DFT results

Task: estimate the r²SCAN result for RuNiCu [P3m1].
Answer: electronic DOS in a window of about ±0.2 eV centered on the Fermi energy 1.063 states/eV per atom